First-principles data

Ba3La (Pmm2) was studied in HSE, where its theoretical band gap equals 0.00 eV.
Within optB86b-vdW, ScPt2Zn (I4/mmm) (-2.25% strain applied along the [100] axis) is found to have a theoretical band gap of 0.00 eV.
ordered RbLiSe0.5Te0.5 (P4mm) (fixed K2Li2SeTe cell) was studied in TPSSh, where its theoretical band gap equals 3.37 eV.
ordered AgCl0.75Br0.25 (I-42m) (+1.5% strain applied along the [001] axis) was studied in r2SCAN+D3(BJ)-ATM, where its theoretical band gap equals 1.59 eV.